First-principles data

Task: estimate the r2SCAN result for PdTi6Ge (Pm-3).
Answer: volume per atom 16.0 Å³ per atom

Task: estimate the r2SCAN result for In3Mg2 (R-3m) (remark: metallic, and in good metals electrons carry most of the heat).
Answer: bulk modulus divided by modulus of rigidity 2.86, longitudinal elastic wave velocity (vl) 3.49 km/s, speed of sound (transverse waves) 1.71 km/s, Debye velocity 1.92 km/s, Debye temperature 198 K and κph,min 0.46 W/(m K)

Task: estimate the r2SCAN result for TlGeRuO6 (P312).
Answer: conduction-band density-of-states effective mass 4.4 m₀, conduction-band effective DOS at 300 K 2.3e+20 cm^-3, gap to the next-higher conduction band in the same spin channel 0.17 eV, hole effective mass mp* 2.8 m₀, mh* (DOS) 3.3 m₀ and Nv at 300 K 1.5e+20 cm^-3

Q: What does r2SCAN give for Sn3Pd2RhLa3 (P-62m)?
A: The average QTAIM atomic volume of La is 22.1 Å3, the average QTAIM atomic volume of Rh is 21.5 Å3, the average QTAIM atomic volume of Pd is 24.9 Å3 and the average QTAIM atomic volume of Sn is 25.2 Å3.

Q: What does r2SCAN give for Ag2NbHfGe4 (P4mm)?
A: The interband imaginary permittivity ε″ at 0.5 eV is 23, the interband imaginary permittivity ε″ at 0.75 eV is 37, the interband imaginary permittivity ε″ at 1 eV is 40, the interband imaginary permittivity ε″ at 1.25 eV is 41, the interband imaginary permittivity ε″ at 1.5 eV is 34 and the interband imaginary permittivity ε″ at 2 eV is 30.

Task: estimate the r²SCAN+rVV10 shifted to the HSE06 gap result for MnN2S2 (P-1).
Answer: refractive index n for 589 nm light polarised at 34° to the c axis 2.62, n (λ = 589 nm, E at 30° to a) 2.73 and refractive index at 589 nm in a direction 6° from the b axis 3.54

Q: What does r²SCAN+U give for CaMnO2Br (C2/m)?
A: The volume per atom is 17.3 Å³ per atom.

Task: estimate the r2SCAN result for Zn2CuPd (P4/mmm).
Answer: bulk modulus B 146 GPa

Q: What does r²SCAN+rVV10 give for SnLa2O (P4/nmm)?
A: The shear elastic modulus is 32.4 GPa, the modulus of elasticity is 84.4 GPa, the Poisson's ratio is 0.30, the D_calc is 6.51 g/cm3, the bulk modulus is 70.4 GPa and the Ranganathan–Ostoja-Starzewski anisotropy index is 1.7.

Task: estimate the HSE06 result for BeOsSi (I4mm).
Answer: theoretical bandgap 1.17 eV

Q: What does r2SCAN give for BaRuSbO6 (P312)?
A: The bulk modulus divided by modulus of rigidity is 2.44, the longitudinal elastic wave velocity (vl) is 5.28 km/s, the speed of sound (transverse waves) is 2.72 km/s, the Debye velocity is 3.05 km/s, the Debye temperature is 364 K and the κph,min is 0.96 W/(m K).

Task: estimate the r2SCAN result for Pt5Rh2Fe (Fmmm).
Answer: magnetization M 0.90 Bohr magnetons per atom